Calculated properties

FeIrPtGa in F-43m by DFT (r2SCAN) => density 15.16 g/cc, mean NN distance 2.632 Å, a-axis lattice constant 6.079 Å, average Pt-site bond length (8 nearest neighbors) 2.632 Å